La3N2 in R-3m / r²SCAN+rVV10 (remark: elastically unstable) / density: 6.49 g/cm³